DFT results

SiO2 on Si0.75Ge0.25(110) strained to Si, Si dangling bond (backed by three Si, a centre of the Pb family) near the interface, 0.9 Å into the Si0.75Ge0.25 from interface 1, total charge +1, reaction: Si-H + H in a bond of the channel → bare Si + H2
functional: HSE06
remark: one path at one site in one model; this method missed its lab check
E_a,fwd: 0.93 eV
reverse activation energy: 0.58 eV
ΔE_rxn: 0.35 eV

Si dangling bond (three O back bonds) near the interface of SiO₂ with the polar faces of 4H-SiC, 4.6 Å into the amorphous SiO2 from interface 1, the Si face, (0001), of 4H-SiC against SiO2, total charge 0, reaction: Si• + HCl → Si-Cl + H
functional: r2SCAN
remark: one path at one site in one model; not checked against measurements
E_a,fwd: 0.40 eV
reverse activation energy: 0.58 eV
ΔE_rxn: -0.18 eV

near-interface Ga dangling bond backed by three N, Si₃N₄ on GaN(1-100), 0.7 Å into the GaN from interface 1, total charge 0, reaction: Ga• + H2 → Ga-H + H
functional: HSE06
remark: one path at one site in one model; a doubtful saddle; no saddle lies above both ends; not checked against measurements
E_a,fwd: 1.14 eV

a Si dangling bond (backed by one Ge, one O and one Si) near the interface of HfO2/SiO2 on Si0.75Ge0.25(001) strained to Si, 0.6 Å into the Si0.75Ge0.25 from interface 1, the upper (001) face of Si0.75Ge0.25 against SiO2, total charge 0, reaction: Si-H + H2O → Si-OH + H2
functional: RPBE
remark: one path at one site in one model; not checked against measurements
E_a,fwd: 3.23 eV